Computed values

According to r2SCAN+rVV10, a shorted MIM capacitor with a wurtzite Al0.75Sc0.25N(0001) dielectric and Mo(110) electrodes (8 cation planes thick, ordered alloy with zigzag chains of the rarer cation, bcc Mo strained to fit the film, abrupt single-domain model, at the interface that the polarization points toward) (remark: not checked against measurements; the electrode is strained by up to 6.3%) has a 2D density of Sc(film)···Mo(electrode) close contacts of 12.5 per nm², a min. contact length (film Sc to electrode Mo) of 2.85 Å and a mean contact distance d(Sc_film–Mo_electrode) of 3.33 Å.